Calculated properties

One impact of a neutral 25 eV Ne atom on F- and NH-containing amorphous Si3N4 after atomic rearrangement (normal incidence, aimed 0.1 Å from the highest Si atom, on a line passing 0.69 Å from an F 0.6 Å above the top and 0.10 Å from an Si 0.8 Å below the top, slab at 0 K, depths below the host's highest atom, negative above it) was studied in r2SCAN molecular dynamics (remark: one trajectory, not a mean; a learned potential made the glass), where its kinetic energy of the projectile (at 0.8 fs) equals 24.99 eV, its kinetic energy of the projectile (at 5 fs) equals 24.80 eV, its kinetic energy of the projectile (at 9.3 fs) equals 22.09 eV, its kinetic energy of the projectile (at 13.2 fs) equals 11.60 eV, its kinetic energy of the projectile (at 15.8 fs) equals 8.28 eV and its kinetic energy of the projectile (at 22.7 fs) equals 7.72 eV.
Within r2SCAN molecular dynamics, one impact of a neutral 25 eV Kr atom on bare monoclinic HfO2(-111) (incident along the normal, aimed at a point 0.1 Å from the highest Hf atom, on a line that passes 1.69 Å from O at the top and 0.10 Å from Hf 0.9 Å below the top, slab at 0 K, depths below the host's highest atom, negative above it) (remark: the total energy wasn't well conserved; one trajectory, not a mean) is found to have a kinetic energy of the projectile (at 58.7 fs) of 4.18 eV, a kinetic energy of the projectile (at 76.7 fs) of 5.31 eV, a kinetic energy of the projectile (at 94.4 fs) of 5.45 eV and a kinetic energy of the projectile (at 112.7 fs) of 5.44 eV.
Within r2SCAN molecular dynamics, one impact of a neutral 25 eV Ar atom on α-quartz SiO2(0001) slab carrying 9.7 geminal silanols per nm², onto which 2.8 HCl per nm² were placed (normal incidence, aimed 0.1 Å from the highest Si atom, on a line passing 1.83 Å from H 1.2 Å above the top and 1.46 Å from H 0.7 Å above the top, slab at 0 K, depth measured below the host's highest atom, negative above it) (remark: the total energy wasn't well conserved; one trajectory, not a mean) is found to have a kinetic energy of the projectile (at 38.7 fs) of 14.06 eV, a kinetic energy of the projectile (at 48.8 fs) of 3.82 eV, a kinetic energy of the projectile (at 72.2 fs) of 1.10 eV, a kinetic energy of the projectile (at 123.5 fs) of 1.21 eV, a kinetic energy of the projectile (at 199.5 fs) of 1.19 eV and a kinetic energy of the projectile (at 250.7 fs) of 1.20 eV.
One impact of a neutral 50 eV Ar atom on Si(111), with one Cl on each top Si atom (incident along the normal, aimed at a point 0.1 Å from the highest Si atom, on a line that passes 0.10 Å from Cl 2.1 Å above the top and 0.10 Å from Si at the top, slab at 0 K, depths below the host's highest atom, negative above it) was studied in r2SCAN molecular dynamics (remark: one trajectory, not a mean), where its kinetic energy of the projectile (at 47.3 fs) equals 1.24 eV, its kinetic energy of the projectile (at 72.2 fs) equals 1.22 eV, its kinetic energy of the projectile (at 98.8 fs) equals 1.21 eV, its kinetic energy of the projectile (at 123.9 fs) equals 1.22 eV, its kinetic energy of the projectile (at 150.9 fs) equals 1.23 eV and its kinetic energy of the projectile (at 177.9 fs) equals 1.23 eV.